First-principles data

We ran r2SCAN+U on Cr₂F₆In (C2) and found that its mean on site force constant (In) is 27 N/m, its mean on site force constant (Cr) is 329 N/m and its mean on site force constant (F) is 115 N/m.

When Ag₆AsS₆Sb (R3) is calculated with r2SCAN, the mean on site force constant (Ag) is 56 N/m, the mean on site force constant (Sb) is 149 N/m, the mean on site force constant (As) is 164 N/m and the mean on site force constant (S) is 119 N/m.

When Ru (P63/mmc) is calculated with r2SCAN, the mean on site force constant (Ru) is 190 N/m.

We ran r2SCAN on AuCuSn (I4/mmm) and found that its mean on site force constant (Cu) is 66 N/m, its mean on site force constant (Au) is 98 N/m and its mean on site force constant (Sn) is 85 N/m.

We ran r2SCAN on BeCu₂GeSe₄ (I4̄2m) and found that its mean on site force constant (Cu) is 76 N/m, its mean on site force constant (Be) is 96 N/m, its mean on site force constant (Ge) is 180 N/m and its mean on site force constant (Se) is 144 N/m.

When langasite-type Fe₃O₁₄SbSi₂Sr₃ is calculated with r2SCAN+U, the mean on site force constant (Sr) is 100 N/m, the mean on site force constant (Fe) is 338 N/m, the mean on site force constant (Sb) is 599 N/m, the mean on site force constant (Si) is 719 N/m and the mean on site force constant (O) is 256 N/m.

When Cu₂FeS₄Si (I4̄2m) is calculated with r2SCAN, the mean on site force constant (Cu) is 71 N/m, the mean on site force constant (Fe) is 119 N/m, the mean on site force constant (Si) is 272 N/m and the mean on site force constant (S) is 174 N/m.

When Ge₂MgSr₃ (Ibam) is calculated with r2SCAN, the mean on site force constant (Sr) is 60 N/m, the mean on site force constant (Mg) is 59 N/m and the mean on site force constant (Ge) is 70 N/m.